At the rev-vdW-DF2//r2SCAN+rVV10 level, the reaction Ru(EtCp)2 → C14H17Ru* + H* (by C-H scission; Ru(EtCp)2 = bis(ethylcyclopentadienyl)ruthenium) at a full inhibitor layer of 1-octanethiol (bound by OctSH → C8H17S* + ½ H2; 5.7 per nm²) on clean Ru(0001) (1.57 nm² cell) (remark: not checked against measurements; from a constrained structure, not a true saddle; the inhibitors move aside, over an unknown barrier) shows a transition-state energy (relative to the separated reactants) of 8.58 eV, an activation barrier (from the adsorbed state) of 8.96 eV and a shift of the transition-state energy by the inhibitor (inhibited less uninhibited surface, each at its best site) of 10.42 eV.
According to optB88-vdW//r2SCAN+rVV10, the reaction O-H* + HfCl4 → O-HfCl3* + HCl at a full inhibitor layer of butyl(dimethylamino)dimethylsilane (bound by SiMe2(nBu)(NMe2) + H* → SiC6H15* + C2H7N; 2.5 per nm²), less one molecule per cell, on a-HfO2 with a surface OH coverage of 6.7 per nm² (1.19 nm² cell) (remark: not checked against measurements; one patch of a glass that a learned potential made) has a transition-state energy (relative to the separated reactants) of -0.66 eV, an activation barrier (from the adsorbed state) of 0.99 eV, a shift of the transition-state energy by the inhibitor (inhibited less uninhibited surface, each at its best site) of 0.84 eV, a reaction energy (from the separated reactants to the adsorbed products) of -0.78 eV and a reaction energy (from the separated reactants to the separated products) of -0.61 eV.
At the rev-vdW-DF2//r2SCAN+rVV10 level, the reaction Ru(EtCp)2 → Ru(EtCp)* + EtCp* (Ru(EtCp)2 = bis(ethylcyclopentadienyl)ruthenium) on clean Cu(110) (1.08 nm² cell) (remark: not checked against measurements) shows a reaction energy (from the separated reactants to the adsorbed products) of -1.52 eV.
At the transition-state theory on optB88-vdW//r2SCAN+rVV10 level, the reaction HfCp2Cl2 → C10H9Cl2Hf* + H* (by C-H scission; HfCp2Cl2 = dichlorobis(cyclopentadienyl)hafnium) at a full inhibitor layer of butanethiol (bound by BuSH → C4H9S* + ½ H2; 6.1 per nm²) on clean W(110) (1.48 nm² cell, gas at 10 Pa) (remark: not checked against measurements; from a constrained structure, not a true saddle; the final products' energy is unknown; the inhibitors move aside, over an unknown barrier; with estimated vibrations) shows a log10 of the net rate per site in s⁻¹, ignoring competing reactions (150 °C) of -82.0, a log10 of the net rate per site in s⁻¹, ignoring competing reactions (250 °C) of -66.7 and a log10 of the net rate per site in s⁻¹, ignoring competing reactions (350 °C) of -56.3.
At the r2SCAN+rVV10 level, the reaction Ru(tmm)(CO)3 → Ru(tmm)(CO)2* + CO* (Ru(tmm)(CO)3 = tricarbonyl(trimethylenemethane)ruthenium) at a full inhibitor layer of iodoethane (bound by EtI → C2H5* + I*; 1.7 per nm²), less one molecule per cell, on clean TiN(100) (1.78 nm² cell) (remark: not checked against measurements; an unconfirmed saddle; its electronic state is in doubt) shows a transition-state energy (relative to the separated reactants) of -0.46 eV, an activation barrier (from the adsorbed state) of 0.70 eV and a shift of the transition-state energy by the inhibitor (inhibited less uninhibited surface, each at its best site) of 0.31 eV.
At the rev-vdW-DF2//r2SCAN+rVV10 level, the reaction O-H* + Al(iBu)3 → O-Al(iBu)2* + isobutane (Al(iBu)3 = triisobutylaluminium) at a full inhibitor layer of (dimethylamino)trimethylsilane (bound by SiMe3(NMe2) + H* → SiC3H9* + C2H7N; 2.8 per nm²) on a-SiO2 with a surface OH coverage of 4.1 per nm² (1.45 nm² cell) (remark: not checked against measurements; one patch of a glass that a learned potential made; the slab has a lower form) shows a transition-state energy (relative to the separated reactants) of 1.25 eV, an activation barrier (from the adsorbed state) of 1.92 eV, a shift of the transition-state energy by the inhibitor (inhibited less uninhibited surface, each at its best site) of 2.18 eV, a reaction energy (from the separated reactants to the adsorbed products) of -1.67 eV and a reaction energy (from the separated reactants to the separated products) of -1.26 eV.
According to r2SCAN+rVV10, the reaction Si-H* + Mo(NtBu)2(NMe2)2 → Si-Mo(NtBu)2(NMe2)* + HNMe2 (Mo(NtBu)2(NMe2)2 = bis(tert-butylimido)bis(dimethylamido)molybdenum) on Si(100)-(2×1):H with one H per dimer atom (2.36 nm² cell) has a lower bound on the transition state's imaginary frequency of 941 cm-1 and a zero-point correction to the transition-state energy (relative to the separated reactants) of 0.00 eV.